First-principles data

polar o-Hf0.5Zr0.5O2 with 9.38% of the cations replaced by Ge, zero external stress, random alloy modelled by one Zr15Hf14Ge3O64 SQS
functional: r2SCAN+rVV10
mean Bader charge on Ge atoms: 2.53 e
mean Bader charge on Hf atoms: 2.73 e
mean Bader charge on Zr atoms: 2.69 e
mean Bader charge on O atoms: -1.35 e

(Ge, Ti) co-doped monoclinic Hf0.5Zr0.5O2 (P21/c) with 6.25% Ge and 6.25% Ti on the cation sites, zero external stress, random alloy modelled by one Hf14Zr14Ge2Ti2O64 SQS
functional: r2SCAN+rVV10
mean Bader charge on Ge atoms: 2.51 e
mean Bader charge on Hf atoms: 2.72 e
mean Bader charge on Zr atoms: 2.68 e
mean Bader charge on Ti atoms: 2.36 e
mean Bader charge on O atoms: -1.33 e

a random diamond-cubic Ge0.833Sn0.167 alloy
functional: DFT-r2SCAN
mean Bader charge of Ge: -0.06 e
mean Bader charge of Sn: 0.28 e

tetragonal (P42/nmc) ZrO2 doped with 6.25 at.% Ge (cation basis), in-plane cell vectors of the polar phase's (111) plane scaled by -2% biaxial strain, own orientation of lowest energy, one special quasi-random Zr30Ge2O64 cell
functional: r2SCAN+rVV10
mean Bader charge on Ge atoms: 2.51 e
mean Bader charge on Zr atoms: 2.69 e
mean Bader charge on O atoms: -1.34 e

tetragonal (P42/nmc) Hf0.5Zr0.5O2 doped with 6.25 at.% Ge (cation basis), in-plane cell vectors of the polar phase's (001) plane scaled by -1% biaxial strain, own orientation of lowest energy, one special quasi-random Hf15Zr15Ge2O64 cell
functional: r2SCAN+rVV10
mean Bader charge on Ge atoms: 2.50 e
mean Bader charge on Hf atoms: 2.73 e
mean Bader charge on Zr atoms: 2.70 e
mean Bader charge on O atoms: -1.35 e

random diamond-cubic Ge0.917Sn0.083 alloy
functional: DFT-r2SCAN
mean Bader charge of Ge: -0.03 e
mean Bader charge of Sn: 0.31 e

monoclinic ZrO2 (P21/c) with 3.12% of its metal sites occupied by Ge and 3.12% of its O sites empty, the vacancies being uncompensated, zero external stress, random alloy modelled by one Zr31GeO62 SQS
functional: r2SCAN+rVV10
mean Bader charge on Ge atoms: 0.49 e
mean Bader charge on Zr atoms: 2.67 e
mean Bader charge on O atoms: -1.34 e

monoclinic Hf0.5Zr0.5O2, space group P21/c, with Ge substituted on 18.8% of the cation sublattice, zero external stress, random alloy modelled by one Hf13Zr13Ge6O64 SQS
functional: r2SCAN+rVV10
remark: the monoclinic phase is strongly distorted
mean Bader charge on Ge atoms: 2.52 e
mean Bader charge on Hf atoms: 2.72 e
mean Bader charge on Zr atoms: 2.69 e
mean Bader charge on O atoms: -1.34 e

monoclinic ZrO2, space group P21/c, with Ge substituted on 3.12% of the cation sublattice, zero external stress, random alloy modelled by one Zr31GeO64 SQS
functional: r2SCAN+rVV10
mean Bader charge on Ge atoms: 2.51 e
mean Bader charge on Zr atoms: 2.68 e
mean Bader charge on O atoms: -1.34 e

monoclinic (P21/c) Hf0.5Zr0.5O2 with Ge on 6.25% of the cation sites, stress-free, one quasi-random Hf15Zr15Ge2O64 cell
functional: r2SCAN+rVV10
mean Bader charge on Ge atoms: 2.52 e
mean Bader charge on Hf atoms: 2.72 e
mean Bader charge on Zr atoms: 2.68 e
mean Bader charge on O atoms: -1.35 e

polar orthorhombic (space group No. 29) Hf0.5Zr0.5O2 with Ge on 3.12% of cation sites and uncompensated V_O on 1.56% of the O sublattice, zero external stress, random alloy modelled by one Zr16Hf15GeO63 SQS
functional: r2SCAN+rVV10
mean Bader charge on Ge atoms: 1.37 e
mean Bader charge on Hf atoms: 2.73 e
mean Bader charge on Zr atoms: 2.69 e
mean Bader charge on O atoms: -1.35 e

monoclinic (P21/c) Hf0.5Zr0.5O2 with Ge on 6.25% of the cation sites and uncompensated vacancies on 3.12% of the O sites, stress-free, one quasi-random Hf15Zr15Ge2O62 cell
functional: r2SCAN+rVV10
mean Bader charge on Ge atoms: 1.37 e
mean Bader charge on Hf atoms: 2.72 e
mean Bader charge on Zr atoms: 2.68 e
mean Bader charge on O atoms: -1.35 e

(Ge, Ti) co-doped monoclinic ZrO2 (P21/c) with 3.12% Ge and 3.12% Ti on the cation sites, zero external stress, random alloy modelled by one Zr30GeTiO64 SQS
functional: r2SCAN+rVV10
mean Bader charge on Ge atoms: 2.51 e
mean Bader charge on Zr atoms: 2.68 e
mean Bader charge on Ti atoms: 2.35 e
mean Bader charge on O atoms: -1.33 e

polar o-ZrO2 with 6.25% of the cations replaced by Ge, zero external stress, random alloy modelled by one Zr30Ge2O64 SQS
functional: r2SCAN+rVV10
mean Bader charge on Ge atoms: 2.52 e
mean Bader charge on Zr atoms: 2.69 e
mean Bader charge on O atoms: -1.34 e

monoclinic (P21/c) Hf0.5Zr0.5O2 with Ge on 3.12% of the cation sites and uncompensated vacancies on 3.12% of the O sites, stress-free, one quasi-random Zr16Hf15GeO62 cell
functional: r2SCAN+rVV10
mean Bader charge on Ge atoms: 0.25 e
mean Bader charge on Hf atoms: 2.71 e
mean Bader charge on Zr atoms: 2.67 e
mean Bader charge on O atoms: -1.35 e